Relaxed structures from a DFT study of one Si atom on free-standing monolayer h-BN with a six-atom hole (one ring)

They can include metastable forms, forms that only their symmetry keeps from distorting, and reference structures, such as a clean host or a free molecule. Many lattices were held, and may come from another functional. Learned potentials proposed many of the starting structures, and made any amorphous part.

A sheet (33 B, 33 N and 1 Si atoms), relaxed in r2SCAN+rVV10:
67
Lattice="14.9898 0 0 -7.4949 12.9816 0 0 0 14" pbc="T T F"
N 3.763 0.697 0.028
N 6.258 0.725 0.03
N 8.741 0.733 0.033
N 11.222 0.723 0.034
B 2.516 1.39 0.03
B 5.013 1.447 0.031
B 7.497 1.457 0.032
B 9.958 1.467 0.031
B 12.2 1.631 0.027
N -0.022 2.827 0.022
N 2.47 2.805 0.03
N 4.993 2.881 0.034
N 7.491 2.901 0.032
N 9.985 2.91 0.025
N 12.497 2.932 0.019
B 1.169 3.54 0.025
B -1.155 3.598 0.018
B 3.725 3.58 0.032
B 6.24 3.622 0.032
B 8.732 3.633 0.027
B 11.221 3.655 0.019
N 1.263 5.025 0.023
N 3.753 5.033 0.031
N -1.232 5.058 0.015
N 6.251 5.065 0.031
N 8.746 5.073 0.022
N 11.248 5.075 0.013
B -2.464 5.773 0.011
B 0.028 5.761 0.017
B 2.5 5.759 0.026
B 4.999 5.788 0.031
B 7.496 5.797 0.026
B 9.999 5.791 0.016
N -2.469 7.215 0.009
N 0.032 7.212 0.015
N 2.529 7.214 0.025
N 5.03 7.244 0.03
N 7.514 7.246 0.024
N 10.013 7.23 0.013
B -3.711 7.926 0.009
B -1.209 7.927 0.011
B 1.282 7.934 0.02
B 8.766 7.947 0.018
B 3.774 7.967 0.028
B 6.275 7.995 0.028
N -3.701 9.369 0.009
N -1.21 9.373 0.011
N 1.283 9.378 0.021
N 3.792 9.405 0.029
N 8.79 9.403 0.018
N 6.318 9.469 0.029
B -4.932 10.079 0.013
B -2.447 10.087 0.011
B 0.042 10.095 0.019
B 2.537 10.107 0.027
B 7.566 10.138 0.026
B 5.031 10.229 0.031
N -4.937 11.524 0.015
N -2.452 11.532 0.016
N 0.03 11.542 0.024
N 2.517 11.549 0.031
N 5.053 11.616 0.034
B -3.683 12.243 0.019
B 3.82 12.212 0.034
B -1.207 12.262 0.023
B 1.281 12.259 0.03
Si -6.413 12.376 0.029
